Computed values

Crystal, Case, Theory, Remark, "Rice-Wang strengthening energy per antisite atom (positive = strengthening, negative = embrittling), antisite atom at its most stable site on either fracture surface [eV]"
Si substituting for Co at the Σ11 (113)[1-10] symmetric tilt grain boundary in fluorite CoSi2, one antisite atom per 0.94 nm², RPBE, not checked against measurements; the fracture surfaces are metastable, -1.58
Si substituting for W at the (211) twin boundary in C11b WSi2, one antisite atom per 0.85 nm², RPBE, not checked against measurements, -2.13